Simulation summary

* Si4TaTi3 in No. 47, neutral antisite tantalum on the titanium sublattice (site 2 of 3), supercell size: 32 atoms, reference: pure elements: PET-MAD-S 1.6 (machine-learned potential) defect formation enthalpy ΔH_f 0.7 eV
* SnSiO4 in P21: MACE-MPA-0 (machine-learned potential) isotropic shear modulus μ (Hill approximation) 16.27 GPa, VRH-averaged elastic modulus E 40.12 GPa, ν_H 0.233